DFT results

compound  symmetry  experiment  method  result
Rh2TmP2  I4/mmm  -  r²SCAN  density 9.58 g/cm³; energy above competing phases 73 meV/atom; states at Fermi level 0.39 per eV per atom
iridarsenite (IrAs2)  P21/c  density 10.92 g/cm³ (arsenopyrite, 298 K)  r²SCAN  density 10.73 g/cm³; energy above competing phases -116 meV/atom; cohesive energy 4.83 eV/atom
BeW2  I4/mcm  -  r²SCAN  density 16.00 g/cm³; cohesive energy 6.68 eV/atom; states at Fermi level 0.305 per eV per atom
Ir4Ru  I4/m  -  r²SCAN  density 20.56 g/cm³; energy above competing phases 8 meV/atom; cohesive energy 6.99 eV/atom; states at Fermi level 0.83 per eV per atom
Nb4O5  Cmmm  -  r²SCAN  density 6.76 g/cm³; energy above competing phases 32 meV/atom; cohesive energy 6.83 eV/atom; states at Fermi level 0.24 per eV per atom
Mg3Zn16AlO21H20F19  P1  -  r²SCAN  density 4.37 g/cm³
In2Tl2SiS6  I4/mcm  -  r2SCAN+rVV10  density 5.01 g/cm³; cohesive energy 3.71 eV/atom
MgHg4Te5  I-4m2  -  r2SCAN+rVV10  density 7.06 g/cm³; energy above competing phases 7 meV/atom; cohesive energy 2.06 eV/atom
Sn3CuNi2Zr3  Imm2  -  r2SCAN+rVV10  density 7.82 g/cm³; energy above competing phases 27 meV/atom; cohesive energy 5.34 eV/atom; states at Fermi level 0.29 per eV per atom
CoMn4CSb4  I4/m  -  r²SCAN  density 6.74 g/cm³; energy above competing phases 132 meV/atom; cohesive energy 3.61 eV/atom; states at Fermi level 0.38 per eV per atom
Hf2O3Te  Pcca  -  r2SCAN+rVV10  density 9.72 g/cm³; energy above competing phases 62 meV/atom; cohesive energy 7.15 eV/atom
AlIn2Sb3  P42/mnm  -  r2SCAN+rVV10  density 4.99 g/cm³; energy above competing phases 82 meV/atom; cohesive energy 3.04 eV/atom